Simulation summary

compound, case, method, remark, result
clean RuAl(110) surface with an adsorbed Zn_5 cluster, "lowest-energy structure found, unreacted with the surface", PBEsol, "the same calculation in r2SCAN+rVV10 missed its lab check; a larger cell may hold a lower, longer shape", E_(N−1) + E_1 − E_N (adsorbed clusters and isolated adatom) 0.31 eV
a 5-atom Mo cluster on bare hexagonal La2O3(0001), "lowest form found, unreacted with the surface", PBEsol, the same calculation in r2SCAN+rVV10 missed its lab check; the program warned about an electronic state, E_(N−1) + E_1 − E_N (adsorbed clusters and isolated adatom) 3.98 eV
cluster of 4 tin atoms on the bare (001) face of C54 TiSi₂, "lowest-energy structure found, unreacted with the surface", RPBE, "the same calculation in r2SCAN+rVV10 missed its lab check; rests on an intact structure that is metastable against reacting with the surface; the thin slab distorts; the surface is metastable, as it has a lower form", E_(N−1) + E_1 − E_N (adsorbed clusters and isolated adatom) -0.08 eV
cluster of 6 Fe atoms on adsorbate-free Si(100) in the p(2×2) buckled-dimer reconstruction, "lowest-energy structure found, unreacted with the surface", r2SCAN+rVV10, "this method missed its lab check; an atom lies within the surface; the lowest form lies wholly beneath the top layer; includes a change of depth between the clusters; the intact adatom is only metastable; a larger cell may hold a lower, longer shape; rests on an intact structure that is metastable against reacting with the surface; its magnetic state differs between methods; the flat form isn't level", E_(N−1) + E_1 − E_N (adsorbed clusters and isolated adatom) 0.78 eV
6-atom aluminum cluster on the bare (110) surface of rutile TiO₂, "lowest-energy structure found, unreacted with the surface", PBEsol, the same calculation in r2SCAN+rVV10 missed its lab check; an atom lies within the surface; a much lower form counts as reacted only by a slightly stretched bond; includes the cost of raising sunken adatoms to the surface; includes a change of depth between the clusters; the intact adatom is only metastable; rests on an intact structure that is metastable against reacting with the surface; the program warned about an electronic state; depends on the slab's thickness, E_(N−1) + E_1 − E_N (adsorbed clusters and isolated adatom) -4.73 eV
a 5-atom In cluster on Ir(111), "lowest form found, unreacted with the surface", RPBE, "the same calculation in r2SCAN+rVV10 missed its lab check; a larger cell may hold a lower, longer shape", E_(N−1) + E_1 − E_N (adsorbed clusters and isolated adatom) -0.04 eV
clean InP(110) surface with an adsorbed Cu_3 cluster, "lowest-energy structure found, unreacted with the surface", r2SCAN+rVV10, this method missed its lab check; an atom lies within the surface; may include a change of the surface itself; includes the cost of raising sunken adatoms to the surface; includes a change of depth between the clusters; the intact adatom is only metastable; rests on an intact structure that is metastable against reacting with the surface; the flat form isn't level, E_(N−1) + E_1 − E_N (adsorbed clusters and isolated adatom) 0.34 eV
"3-atom Pt cluster on the hydroxylated m-HfO₂ (-111) surface, with terminal and bridging OH coverages of 2.3 and 2.3 nm⁻²", "lowest-energy structure found, unreacted with the surface", PBEsol, the same calculation in r2SCAN+rVV10 missed its lab check; rests on an intact structure that is metastable against reacting with the surface, E_(N−1) + E_1 − E_N (adsorbed clusters and isolated adatom) 1.34 eV
Pd_n cluster (n = 4) adsorbed on a 1T-phase PtSe₂ monolayer, "lowest-energy structure found, unreacted with the surface", PBEsol, the same calculation in r2SCAN+rVV10 missed its lab check; rests on an intact structure that is metastable against reacting with the surface, "E_(N−1) + E_1 − E_N (adsorbed clusters and isolated adatom) 0.49 eV; E_frag (2 + 2 atoms, fragments adsorbed) 0.83 eV"
3-atom Ti nucleus on a Rh(111) substrate, "lowest-energy structure found, unreacted with the surface", PBEsol, the same calculation in r2SCAN+rVV10 missed its lab check; rests on an intact structure that is metastable against reacting with the surface, E_(N−1) + E_1 − E_N (adsorbed clusters and isolated adatom) -0.41 eV